*CH3CC + *O → *CH2CC + *OH on Ru(0001) was studied in harmonic transition-state theory on r2SCAN+rVV10//rev-vdW-DF2 (remark: the same calculation in rev-vdW-DF2 missed its lab check on barriers), where its lg(kf/s⁻¹) at 200 °C, site-normalised, unit coverages equals -3.6, its lg(kf/s⁻¹) at 300 °C, site-normalised, unit coverages equals -0.8, its lg(kf/s⁻¹) at 400 °C, site-normalised, unit coverages equals 1.1 and its base-10 logarithm of the per-site reverse rate constant in s⁻¹ at 300 °C and unit coverages equals 6.4.

Within harmonic transition-state theory on optB88-vdW//rev-vdW-DF2, HCl* → Cl* + H* on Cl-precovered Mo(110) (5.3 Cl atoms/nm²) (slab area 1.12 × 10⁻¹⁴ cm² per cell) (remark: the same calculation in rev-vdW-DF2 missed its lab check on clean surfaces' barriers; an adsorbed state may be short-lived; the saddle is mainly another motion than the bond's breaking) is found to have a lg(k_fwd/s⁻¹) at 200 °C of 11.5, a lg(k_fwd/s⁻¹) at 300 °C of 11.9 and a lg(k_fwd/s⁻¹) at 400 °C of 12.2.